Calculated properties

| compound | system | theory | remark | result |
|---|---|---|---|---|
| low-density a-InGaZnO4 model with ρ = 5.53 g·cm⁻³ | Zn atom (with a share of the trapped electrons; neighbours O at 1.94, 1.98 and 2.13 Å; nearest metal In at 2.52 Å; 2.7 Å from the defect) at an O vacancy holding one H (charge -1; as H on metal; the missing O was bonded to 1 In, 2 Ga and 1 Zn; nearest metals Ga at 1.8 Å, In at 2.5 Å, Ga at 2.5 Å, Zn at 2.7 Å and Zn at 2.9 Å) | r2SCAN | such values missed their lab check; a learned potential made the glass; it may ionize in a larger cell; metals trap two of the electrons, and in HSE06 such forms are almost never as stable as charge +1; includes a lasting rearrangement of the glass | nuclear quadrupole coupling constant C_Q of ⁶⁷Zn -22.9 MHz; asymmetry parameter of the nuclear quadrupole interaction 0.43 |
| α-quartz SiO2 | point defect Ir(Si), charge 0, spin 3/2, about C1 symmetry, nucleus: Si with 4 O at 1.61 to 1.62 Å, 3.19 Å from the atom with the most spin | DD-PBE0 on HSE06 geometries | the isotropic part lacks core polarization | isotropic ²⁹Si hyperfine parameter A_iso -2.10 MHz; b(²⁹Si) (A∥ = a + 2b) -0.73 MHz |